DFT results

| Compound | Symmetry | System | Functional | Calculated largest spacing between adjacent energy levels near the Fermi level [eV] | Calculated E$_{gap}$ (HOMO-LUMO) [eV] | experiment |
|---|---|---|---|---|---|---|
| HfPN$_{3}$ | Amm2 | Ge$_{P}$ defect, 1/6 substitution | DFT-PBEsol | 0.923 | 0.000 | - |
| Ga$_{3}$PAsSb | Imm2 | - | r²SCAN+rVV10 | 0.669 | 0.669 | - |
| α-lithium metagallate | - | - | PBE+D3(BJ) | 4.326 | 4.326 | LiGaO2 (Pna21): band gap 5.2 eV |
| Al5P3As2 | I-4m2 | - | DFT-r2SCAN | 1.785 | 1.785 | - |